First-principles data

triclinic Ca5 Ge3 O11 [P-1, no. 2], Ga replacing Ge (site 2 of 3), 1/6 substitution; DD-r2SCANH; calculated gap between filled and empty levels: 4.364 eV; net spin moment of the cell: 1 μB; largest spin moment on one atom: 0.814 μB
Bi2 F12 Zn1, atomically thin sheet; DFT (r2SCAN); calculated gap between filled and empty levels: 3.092 eV
MgVO3 [Cmcm], Sb substituting for Mg, 25% Sb; SCAN+rVV10; calculated gap between filled and empty levels: 1.220 eV
stannite Cu2CdSnTe4, Si replacing Cd, 1/4 substitution; hybrid DFT (HSE06); calculated gap between filled and empty levels: 0.000 eV